Computed values

[r2SCAN ΔSCF] monoclinic HfO2, O vacancy next to S replacing O (V_O–S_O), charge +2, on the O site with 3 Hf at 2.04 to 2.14 Å, atom: Hf with 5 O at 2.02 to 2.17 Å and 1 S at 2.43 Å, 2.3 Å from the defect (remark: such values missed their lab check, which had only other elements; the frozen core may make Hf's shifts 10 to 20% too large): binding-energy shift of the Hf 4f photoemission peak from its position in the defect-free material = 0.38 eV, Hf 4f BE shift due to initial-state effects, relative to the perfect lattice = 0.52 eV, final-state contribution to the Hf 4f core-level shift relative to the perfect crystal = -0.14 eV
[r²SCAN] LiNbO3-type LiTaO3, Al replacing Li (Al_Li): number of unpaired electrons per defect of charge +2 = 0.0, number of unpaired electrons per defect of charge +1 = 1
[B2GP-PLYP-D3(BJ)//ωB97X-D3(BJ)] gaseous IrO2F, name: fluorodioxoiridium (remark: not checked against measurements; spin-contaminated): IP_ad = 11.37 eV
[harmonic transition-state theory on rev-vdW-DF2] surface reaction BHBr2_ads → BBr2_ads + H_ads on single-crystal W(110) (remark: this method missed its lab check on barriers): log10 k_f(200 °C) in s⁻¹ = 9.2, log10 k_f(300 °C) in s⁻¹ = 10.0, log10 k_f(400 °C) in s⁻¹ = 10.6, lg(k_rev/s⁻¹) at 300 °C, site-normalised, unit coverages = 9.9, common logarithm of the reaction probability per molecule striking the surface from the gas at 300 °C = 0.0
[HSE06 ΔSCF on r2SCAN+rVV10 geometries] β-Si3N4(0001) with 6.0 NH2 and 6.0 NH per nm², C atom (in C8H10O2Ru; bonded to 2 H, C and Ru; one of 2 alike) of the adsorbed product of the step Ru(dmbd)(CO)3 → Ru(dmbd)(CO)2* + CO (dmbd = 2,3-dimethylbutadiene), coverage 0.67 per nm² (remark: its lab check passed, but had no case like this; the product may have lower forms): C 1s core ionization energy (relative to the vacuum level of the surface with no adsorbate, calibrated using one experimental peak) = 287.74 eV
[r2SCAN+rVV10] amorphous Ta2O5 film surface with an areal OH density of 4.7/nm², reaction O-H* + MoO2Cl2 → O-MoO2Cl* + HCl at a full inhibitor layer of trimethoxy(propyl)silane (bound by Si(nPr)(OMe)3 + H* → SiC5H13O2* + CH4O; 1.6 per nm²), 1.27 nm² cell (remark: one patch of a glass that a learned potential made; the slab has a lower form): reacting H–Cl bond distance at the saddle point = 1.64 Å, reacting Mo–O bond distance at the saddle point = 1.97 Å, reacting O–H bond distance at the saddle point = 1.12 Å, reacting Mo–Cl bond distance at the saddle point = 3.16 Å
[rev-vdW-DF2] (10-10) surface of AlN with one NH2 group bonded to each outermost aluminum and one hydrogen atom to each outermost nitrogen, band of the N-H stretch of hydrogen-bonded NH bonded to three Al (one mode per cell) at the reacting site after the step N-H* + Hf(NEtMe)4 → N-Hf(NEtMe)3* + HNEtMe, 0.9 nm² cell (remark: not checked against measurements; the product may have lower forms): infrared intensity per cell for polarization perpendicular to the surface = 22 km/mol
[r²SCAN] O at an interstitial site in amorphous Ga-Zn oxide (Ga:Zn = 5:1 at. ratio), at a site where it rests at charge 0 as a peroxide ion, with O bonded to Ga at 1.84 Å, and O bonded to Ga at 1.87 Å, Ga at 1.93 Å (remark: a learned potential made the glass; not checked against measurements, and a related check on crystals missed; a single hole may be bound too weakly; one site in one model; a lower form of another sort isn't counted): effective electron–electron correlation energy U = -0.39 eV
[r2SCAN+rVV10] a single Mo adatom on Mo(110) with Ta in a quarter of its top layer (remark: this method missed its lab check on metal adatoms; the added element's arrangement is assumed): E_ads (vs. isolated atom, negative = bound) = -4.869 eV
[GGA-PBEsol] N1 Ti1, migration of the C interstitial, path: the lowest for long-range travel (remark: not checked against measurements): barrier height for migration = 1.55 eV, migration volume (positive if pressure raises the barrier) = -1.5 Å³, rate of change of the diffusion barrier with equibiaxial tensile strain in the (001) plane, lowest value over orientations = 26 meV/%, dE_m/dε for in-plane biaxial strain, (001) plane (ε > 0 in tension, max. over orientations) = 52 meV/%, lowest (signed) strain coefficient of the migration energy among orientations, under uniaxial tension along [100] = 11 meV/%, max. dE_m/dε over orientations (uniaxial stress ∥ [100], tensile ε > 0) = 33 meV/%
[HSE06] anosovite-type Ta3N5, Ru at an interstitial site (Ru_i) (remark: a lower state may be missing; less sure for a partly filled d or f shell; a charge may not be stable; an unsure finite-size correction; this method missed its lab check): transition level ε(+5/+4) measured from the VBM = 0.15 eV, transition level ε(+5/+4) measured down from the CBM = 2.12 eV
[r2SCAN ΔSCF] α-Al2O3, O vacancy next to Si replacing Al (V_O–Si_Al), charge +1, atom: Al with 5 O at 1.85 to 1.96 Å, 1.9 Å from the defect (remark: such values missed their lab check, which had only other elements): binding-energy shift of the Al 2p photoemission peak from its position in the defect-free material = 0.19 eV, Al 2p BE shift due to initial-state effects, relative to the perfect lattice = 0.64 eV, final-state contribution to the Al 2p core-level shift relative to the perfect crystal = -0.45 eV
[optB88-vdW//rev-vdW-DF2] the reaction CH3NH2* → CH2NH2* + H* on Si-terminated HfSi(210) (axes b < c < a) (remark: the same calculation in rev-vdW-DF2 missed its lab check): reaction barrier measured from the adsorbed reactant = 1.37 eV, transition-state level on the energy profile, with the gas-phase reactant as zero = -0.15 eV
[DD-RSH-CAM] rutile SnO2, Mg replacing Sn (Mg_Sn) (remark: this charge state isn't settled): shortest Mg–O separation, defect charge -2 = 2.11 Å, Mg off-site displacement, q = -2 = 0.00 Å
[r²SCAN] Co1 Si2 [Fm-3m], free-standing 0.71 nm thick (100) film, 5 atomic layers, both faces Si-terminated (remark: this method missed its lab check on elements' work functions): electron work function = 4.90 eV
[RPBE] lone Rh adatom on Rh(111) capped with one pseudomorphic Cu monolayer (remark: not checked against measurements; the added element's arrangement is assumed): lowest-barrier direction's hop activation energy = 0.091 eV, activation energy for adatom exchange with a surface atom = 0.383 eV
[r²SCAN] Ga1 In1 O4 Zn1 [P2/m], O vacancy next to Mg replacing Zn (V_O–Mg_Zn), with its cations ordered, on the O site with 3 In + 1 Zn neighbours at a mean 2.12 Å, net spin 1 μB at charge +1 and 0 μB at charge 0, in a metastable form at charge 0 (remark: one charge is never the lowest (negative U); the pair isn't bound at some charges; this method missed its lab check): transition level ε(+1/0) measured from the VBM = 1.59 eV, transition level ε(+1/0) measured down from the CBM = 0.20 eV
[r²SCAN] zinc-blende GaAs [F-43m], interstitial O, charge 0, atom: Ga with 1 O at 1.83 Å and 3 As at 2.42 to 2.43 Å, 1.8 Å from the defect: ground-state partial charge on gallium from Bader analysis = 0.94 e, Δq_Bader(Ga) relative to the pristine bulk = 0.27 e
[PBE0-D3(BJ)//ωB97X-D3(BJ)] gas-phase ion-pair formation e⁻ + SnCl2(SMe2) → SnCl2⁻ + Me2S⁺ + e⁻ (remark: not checked against measurements): thermochemical threshold E_th(0 K) = 7.74 eV
[r2SCAN+rVV10] HfF4(100) surface, reaction Hf* + 4 F* + SiCl4(g) → Hf vacancy + HfF3Cl(g) + SiFCl3(g) at a top Hf atom (originally bonded to 6 F), 1.52 nm² cell (remark: this method missed its lab check on which materials etch): overall ΔE per removed atom = 3.28 eV
[r2SCAN on r2SCAN+rVV10 geometries] clean RuAl(110) slab, intact adsorbed Ru(EtCp)2, coverage 1.00 per nm² (remark: partly dissociated, with a bond stretched by over 18%; at best metastable, as a reacted form is lower): work function of the adsorbate-covered surface = 3.16 eV
[HSE06 ΔSCF on r2SCAN+rVV10 geometries] hydroxylated hexagonal La2O3(0001) with a surface OH concentration of 10.0 × 10¹⁴ cm⁻², O atom (in CH3O3S; bonded to S, and to La of the surface; accepting an H bond from O) of the adsorbed product of the step OH* + MeSO3H → O3SMe* + H2O, coverage 0.83 per nm² (remark: its lab check passed, but had no case like this; one of several forms of this termination; the surface is metastable, as it has a lower form; the product may have lower forms; a little less sure, as it converged slowly): O 1s core ionization energy (relative to the vacuum level of the surface with no adsorbate, calibrated using one experimental peak) = 536.13 eV
[r2SCAN+rVV10] Si(001)-2×1 with H termination, neutral Pb atom on Si's site, 2.36 nm² cell: mean length of the Pb atom's bonds to the host (in the top atomic layer) = 2.64 Å, mean length of the Pb atom's bonds to the host (in the second atomic layer) = 2.62 Å, mean length of the Pb atom's bonds to the host (in the third atomic layer (between the dimer rows)) = 2.60 Å, mean length of the Pb atom's bonds to the host (in the third atomic layer (under a dimer row)) = 2.58 Å, mean length of the Pb atom's bonds to the host (in the fourth atomic layer (between the dimer rows)) = 2.60 Å, mean length of the Pb atom's bonds to the host (in the fourth atomic layer (under a dimer row)) = 2.56 Å
[transition-state theory on r2SCAN-D4//PBE0-D3(BJ)] gas-phase reaction TiCl3(OEt) → TiHCl3 + MeCHO (remark: not checked against measurements; the saddle lies below the separated products): common logarithm of the unimolecular rate coefficient in the high-pressure limit (s⁻¹), 200 °C = -12.6, common logarithm of the unimolecular rate coefficient in the high-pressure limit (s⁻¹), 300 °C = -8.0, common logarithm of the unimolecular rate coefficient in the high-pressure limit (s⁻¹), 400 °C = -4.8
[PBE0-D3(BJ)//ωB97X-D3(BJ)] gas-phase dissociation SiMe(NH2) → SiMe + NH2 (remark: not checked against measurements): BDE at 0 K = 4.39 eV
[HSE06 on r2SCAN+rVV10 geometries] a free-standing (100) film of 6 cation layers cut from polar orthorhombic (Pca21) Hf0.5Zr0.5O2, polar axis c, Hf and Zr in alternate planes, with 1 × (O replaced by NH) on each face per 26 Å² cell (remark: not checked against measurements; sensitive to the arrangement of H): vacuum level difference between the polar faces (positive minus negative) = -0.22 eV, ionization energy shift with respect to the bare film (referenced to the bulk band edge, average of both faces) = -1.06 eV
[rev-vdW-DF2//r2SCAN+rVV10] NiCl2(10-14) with a single NiCl2 unit added, reaction Ni* + 2 Cl* + 2 pyridine(g) → NiCl2(py)2(g) (py = pyridine) at the added Ni atom (originally bonded to 4 Cl), 1.44 nm² cell (remark: not checked against measurements; a structure isn't fully relaxed; another spin state is close in energy): overall ΔE per removed atom = -1.15 eV
[ωB97M-V//ωB97X-D3(BJ)] breakup of the free negative ion SiI2⁻ into SiI and I⁻ fragments (remark: not checked against measurements): dissociation energy at 0 K = 1.60 eV
[HSE06] hexagonal MoTe2, Al replacing Mo (Al_Mo): shortest Al–Te separation, defect charge -2 = 2.72 Å, Al off-site displacement, q = -2 = 0.08 Å
[GGA-PBEsol] L10 TiGa: unit-cell edge length a = 2.7779 Å, unit cell dimension c = 3.9163 Å
[GGA-PBEsol] perovskite BaTiO3 with 1 Ti vacancy and 2 O vacancies in 8 formula units, lowest arrangement found, stress-free, space group Cm (remark: not checked against measurements): ω_min of the optical phonons at Γ (37-atom cell, nonanalytic term excluded) = 77 cm-1, maximum zone-center optical frequency ω_max for the 37-atom cell excluding LO-TO splitting = 854 cm-1
[rev-vdW-DF2] surface reaction CH3CH(CH)NC(CH3)NCH(CH3)CH3_ads → CH3CH(CH)NC(CH3)NCH(CH2)CH3_ads + H_ads on single-crystal Co(0001): C–H distance in the transition state, breaking bond = 1.57 Å, imaginary frequency of the transition state (magnitude, rigid slab) = 956 cm-1, q_Bader(ads) at the TS = -1.07 e, zero-point energy correction to the forward activation energy = -0.17 eV